compound	symmetry	theory	remark	energy of formation [eV/atom]
CsCdTlF4	I4mm	r2SCAN+D3(BJ)	-	-2.46
In8PAs6Sb	R3m	PBEsol	-	-0.17
Mg2HgZnTe4	Pmm2	r²SCAN	-	-0.70
Ti4IrAg	P4/mmm	optB88-vdW	-	-0.40
MgK2ZnH4F2	I4/mmm	PBEsol+D3(BJ)	-	-1.15
Al4PN3	P-43m	HSE06	doubtful: it includes the strain energy of another functional's geometry	-1.00
NbVRuC	P-6m2	PBEsol	-	-0.36
SrInAlGe2	P3m1	RPA@r2SCAN	-	-0.39
NbNi5	Cmmm	MACE-MPA-0 (machine-learned potential)	-	-0.19
YPt3P	P4mm	MS-PBEl	-	-1.05
RuRh3Au4	C222	r²SCAN	-	0.26
NbRh2Zn	I4/mmm	PBEsol	-	-0.53